Calculated properties

## CH₃N adsorbed on the Ru(101̄5) surface
optB88-vdW//rev-vdW-DF2 results
remark: the same calculation in rev-vdW-DF2 missed its lab check
formation energy (gas-phase references: CH₄, NH₃, H₂): -0.01 eV

## fluorine incorporated in place of oxygen in an amorphous oxide of In, Ga and Zn in the atomic ratio 4:1:1, O site with original O–In bond lengths of 2.05, 2.18, 2.26 and 2.46 Å, EF at the CBM, referenced to ½F₂ and ½O₂
r2SCAN results
remark: a learned potential made the glass; not checked against measurements; one site in one model
ΔEf (charge +1): -1.81 eV

## cyclo[CH₂CH₂CH₂CH₂CH₂CH₂CH₂CH]* on Cu(111)
r²SCAN+rVV10//rev-vdW-DF2 results
remark: the same calculation in rev-vdW-DF2 missed its lab check
formation energy (reference species: CH₄(g), H₂(g)): 6.62 eV

## P atom adsorbed on the Si-terminated CoSi₂(111) surface
rev-vdW-DF2 results
remark: this method missed its lab check
formation energy (reference species: PH₃(g), H₂(g)): -0.62 eV

## Mo(CO) adspecies on the Si termination of Mo₅Si₃(110)
optB88-vdW//rev-vdW-DF2 results
remark: the same calculation in rev-vdW-DF2 missed its lab check
E_form using solid Mo and CH₄, H₂O and H₂ gases as references: 1.89 eV

## Cl interstitial in amorphous In-Ga-Zn-O (In:Ga:Zn = 3:2:1), site where it relaxes to chloride at q = -1, with Cl–In bonds of 2.66 and 2.75 Å, Fermi level at the CBM, referenced to ½Cl₂
HSE06 (relaxed in HSE06) results
remark: a learned potential made the glass; not checked against measurements; one site in one model; includes a lasting rearrangement of the glass
ΔEf (charge -1): 0.07 eV

## IrCl adsorbed on the Ir(111) surface
rev-vdW-DF2 results
remark: this method missed its lab check
E_form (ref. Ir(s), HCl(g), H₂(g)): 0.02 eV

## interstitial O in amorphous In-Ga oxide (In:Ga = 3:1), at a site where it rests at charge 0 as a peroxide ion, with O bonded to Ga at 1.96 Å, In at 2.20 Å, and O bonded to Ga at 1.88 Å, In at 2.56 Å, Fermi level at the conduction band minimum, against ½O2
HISS results
remark: a learned potential made the glass; not checked against measurements, and a related check on crystals missed; a single hole may be bound too weakly; one site in one model
ΔEf (charge -1): 0.14 eV

## Ni(CH3N(CH3)CH2C(CH3)O)(dmap) adsorbed on Si-terminated NiSi2(111), dmap: 1-dimethylamino-2-propoxide
optB88-vdW//rev-vdW-DF2 results
remark: the same calculation in rev-vdW-DF2 missed its lab check
energy of formation from Ni(s), CH₄(g), H₂O(g), NH₃(g) and H₂(g): 6.62 eV

## SiClN(CH₃)₂ adspecies on the Si termination of TaSi₂(101̄2)
rev-vdW-DF2 results
remark: this method missed its lab check
formation energy with gas-phase CH₄, NH₃, SiH₄, HCl and H₂ molecules as reference: -0.78 eV

## C₂H₅ adsorbed on the Mo(321) surface
optB88-vdW//rev-vdW-DF2 results
remark: the same calculation in rev-vdW-DF2 missed its lab check
formation energy (reference species: CH₄(g), H₂(g)): 0.22 eV

## Cl_O defect in amorphous InGaZnO₄, parent site O, CN = 3: Ga 1.82 Å, In 2.10 Å, In 2.11 Å, Fermi level: CBM, references: ½Cl₂, ½O₂
HSE06 results
remark: a learned potential made the glass; not checked against measurements; one site in one model
ΔEf (charge +1): 1.17 eV
ΔEf (charge -1): 2.72 eV

## CHNC adsorbed on Co/Si-terminated CoSi(100)
RPBE//rev-vdW-DF2 results
remark: the same calculation in rev-vdW-DF2 missed its lab check
formation energy (gas-phase references: CH₄, NH₃, H₂): 4.53 eV

## O interstitial in amorphous In-Ga-Zn-O (In:Ga:Zn = 3:1:2), at a site where it rests at charge 0 as a peroxide ion, with O bonded to Ga at 1.95 Å, Zn at 2.38 Å, and O bonded to Zn at 1.98 Å, In at 2.40 Å, In at 2.50 Å, Fermi level at the conduction band minimum, against ½O2
DD-PBE0 results
remark: a learned potential made the glass; not checked against measurements, and a related check on crystals missed; a single hole may be bound too weakly; one site in one model; includes a lasting rearrangement of the glass
ΔEf (charge -1): -0.04 eV

## F_O in amorphous In-Ga oxide (In:Ga = 1:1), parent site O, CN = 3: Ga 1.83 Å, In 2.09 Å, In 2.10 Å, Fermi level: CBM, references: ½F₂, ½O₂
r2SCAN results
remark: a learned potential made the glass; not checked against measurements; one site in one model
ΔEf (charge +1): -0.77 eV

## N_O in amorphous Ga-Zn oxide (Ga:Zn = 5:1), O site with O–Ga bonds of 1.86, 1.89 and 1.98 Å before defect formation, εF at the CBM, μ = ½E(N₂) and ½E(O₂)
DD-PBE0 results
remark: a learned potential made the glass; not checked against measurements, and a related check on crystals missed; one site in one model; may include the glass's own relaxation
ΔEf (charge +1): 6.99 eV
ΔEf (charge -1): 2.34 eV

## CH₂CHC adsorbed on the Rh(211) surface
optB88-vdW//rev-vdW-DF2 results
remark: the same calculation in rev-vdW-DF2 missed its lab check
formation energy (reference species: CH₄(g), H₂(g)): 2.21 eV

## F_O in amorphous In-Ga oxide (In:Ga = 1:2), O site with O–Ga bonds of 1.86, 1.87 and 2.06 Å before defect formation, εF at the CBM, μ = ½E(F₂) and ½E(O₂)
HISS results
remark: a learned potential made the glass; not checked against measurements; one site in one model
ΔEf (charge +1): -0.29 eV

## F_O in amorphous Ga-Zn oxide (Ga:Zn = 1:5), on O site, pre-defect bond distances 1.82 Å to Ga and 1.96/2.02/2.38 Å to Zn, EC − EF = 0, w.r.t. ½F₂ and ½O₂
HISS results
remark: a learned potential made the glass; not checked against measurements; one site in one model
ΔEf (charge +1): -0.19 eV
ΔEf (charge -1): -0.20 eV

## NiCp adsorbed on Al/Ni-terminated NiAl(110) precovered with 3.7 I per nm², 1.64 nm² cell
rev-vdW-DF2 results
remark: this method missed its lab check on clean surfaces
E_form (ref. Ni(s), CH₄(g), H₂(g)): 4.84 eV

## vacant W site in amorphous W₂C, avg. over sites
RPBE on r²SCAN geometries results
remark: not checked against measurements; a learned potential made the glass; sites were chosen for an easy hop of the host's atom
vacancy formation energy relative to bulk W: 1.10 eV

## N_O in amorphous In-Ga oxide (In:Ga = 2:1), O site, pre-defect bonds 1.92/1.94 Å to Ga and 2.06 Å to In, EF = EC, vs. ½N₂ and ½O₂
HSE06 (relaxed in HSE06) results
remark: a learned potential made the glass; not checked against measurements, and a related check on crystals missed; one site in one model; the glass itself moved as HSE06 relaxed it
ΔEf (charge +1): 4.17 eV
ΔEf (charge -1): 4.07 eV

## H interstitial defect near the Al₂O₃–Al₀.₂₅Ga₀.₇₅N(0001) interface, 1.4 Å into the amorphous Al2O3 from interface 1, the Ga face, (0001), of Al0.25Ga0.75N against Al2O3, bonded to 1 H at charge +1, bonded to 1 Al + 1 Ga at charge -1, Fermi level at the VBM of Al0.25Ga0.75N, against H2 molecules
r2SCAN results
remark: one site in one model; its depth differs with its charge; not checked against measurements
ΔEf, charge state -1: 3.47 eV

## an O vacancy near the interface of amorphous Al2O3 on amorphous SiO2, 4.1 Å into the amorphous Al2O3 from interface 2, at a site bonded to 3 Al, Fermi level at the VBM of amorphous Al2O3, against O2 molecules
HSE06 results
remark: one site in one model; not checked against measurements
ΔEf, charge state 0: 6.25 eV